Simulation summary

Within a collision-limit estimate on ωB97M-V//PBE0-D3(BJ), the gas-phase reaction GaH3(NH3) → GaH3 + NH3 (remark: not checked against measurements) is found to have an upper bound on log10(k∞/s⁻¹) at 200 °C of 7.7, an upper bound on log10(k∞/s⁻¹) at 300 °C of 9.2 and an upper bound on log10(k∞/s⁻¹) at 400 °C of 10.3.
Within rev-vdW-DF2//r2SCAN+rVV10, the reaction MoCl5 → MoCl4* + Cl* at a full inhibitor layer of pivalic acid (bound by tBuCOOH → C5H9O* + O* + ½ H2; 2.6 per nm²) on clean Mo(110) (1.54 nm² supercell) (remark: not checked against measurements; other bonds change too; the inhibitors move aside, over an unknown barrier) is found to have a reaction energy to the adsorbed products, relative to the separated reactants of -1.60 eV.
HfCl4 adsorbed on a full inhibitor layer of butanethiol (bound by BuSH → C4H9S* + ½ H2; 5.7 per nm²), less one molecule per cell, on bare Ru(0001) (1.57 nm² cell, gas at 10 Pa) was studied in transition-state theory on r2SCAN+rVV10 (remark: not checked against measurements; with estimated vibrations), where its log10(θ) at adsorption-desorption equilibrium for the intact molecule, 250 °C, reactions ignored equals -9.3.
Within rev-vdW-DF2, CO2* → CO* + O* on Rh(111) at a CO precoverage of 6.0 nm⁻² (surface cell area 1.01 nm²) (remark: this method missed its lab check on clean surfaces' barriers) is found to have a forward barrier Ea,fwd, referenced to the adsorbed reactant of 0.87 eV, an activation energy of the reverse reaction from the separately adsorbed products of 1.16 eV, an energy of the activated complex relative to the reactant in the gas phase of 0.56 eV and an ETS(covered) − ETS(clean), both relative to the gas phase of 0.24 eV.
Within rev-vdW-DF2, Al(CH3CH(CH2)CH3)Cl adsorbed on Al/Ni-terminated NiAl(110) is found to have a nearest surface Ni distance from adsorbate Al of 2.46 angstrom, a shortest Al(adsorbate)–Al(surface) bond length of 2.85 angstrom, a nearest surface Al distance from adsorbate Cl of 2.55 angstrom, a r(Al–C) within the adsorbate of 1.98 angstrom, a max. C-C bond length (adsorbate) of 1.54 angstrom and a r(Al–Cl) within the adsorbate of 2.27 angstrom.
Within r2SCAN-D4//ωB97X-D3(BJ), the gas-phase dissociative electron attachment e⁻ + Sn(tBu)(NMe2)3 → Sn(NMe2)3 + tBu⁻ (remark: not checked against measurements) is found to have a thermochemical threshold at 0 K of 1.90 eV.
Within ωB97M-V//ωB97X-D3(BJ), the gas-phase dissociation MoF5(OH) → MoF4(OH) + F (remark: not checked against measurements) is found to have a 0 K bond dissociation energy of 3.33 eV.
The reaction GaCl3(g) → GaCl2* + Cl* (dissociative adsorption; the two halves go to opposite ends of two neighbouring dimers) at whichever two nearby dimer atoms give the lowest path (bare Ge and bare Ge) on clean Ge(001) 2×1 (2.56 nm² surface cell) was studied in r2SCAN+rVV10, where its ΔZPE‡ (transition state minus adsorbed state) equals 0.00 eV, its zero-point energy correction to the transition-state energy relative to the separated reactants equals 0.02 eV and its zero-point energy correction to the adsorption energy before reaction equals 0.03 eV.
Within HSE06 on r2SCAN geometries, a Ga atom (neighbours O at 1.85, 1.85, 1.86 and 1.92 Å; nearest metal Zn at 3.03 Å; 2.94 Å from the defect) at interstitial H (charge 0; as H on metal; nearest metals Zn at 1.7 Å, Zn at 2.8 Å, Ga at 2.9 Å, In at 3.2 Å and In at 3.3 Å) in amorphous In-Ga-Zn-O (In:Ga:Zn = 2:1:2) (remark: a learned potential made the glass; the structure isn't a minimum in HSE06; this form is never the stable one in HSE06) is found to have a Ns↑ − Ns↓ in the atom's PAW sphere of -0.001 electrons, a spin-up minus spin-down p occupancy of the atom's PAW sphere of -0.002 electrons and a d contribution to the atomic spin moment inside the PAW sphere of 0.000 electrons.
the gas-phase reaction Zr(nPr)(OMe)3 → ZrH(OMe)3 + propene was studied in CCSD(T)//PBE0-D3(BJ) (remark: not checked against measurements), where its ΔH(298 K) of reaction equals 105.5 kJ/mol.
Within DFT-r2SCAN, an additional O atom in a-Ta50Si20N30 (single cell, lowest-energy site, Ta neighbors at 1.98, 2.08, 2.18 and 2.33 Å) (remark: a learned potential made the glass) is found to have a lowest of the three normal-mode frequencies of oxygen in a rigid host of 284 cm⁻¹, a middle of the three O normal-mode frequencies in a rigid host of 394 cm⁻¹ and an ω_max of the three O vibrational modes in the frozen-host approximation of 637 cm⁻¹.
the second transition state in the aqueous cleavage of the Si-Si bond of SiH2F-SiH3 (a cluster model of silicon) by OH⁻ (3 further explicit waters, etchant at 1 mol/L, associative path; at this point: Si-Si breaks) was studied in B3LYP-D4/C-PCM, where its Si–Si distance to the leaving group equals 3.082 angstrom and its imag. freq. (abs. value) equals 91 cm⁻¹.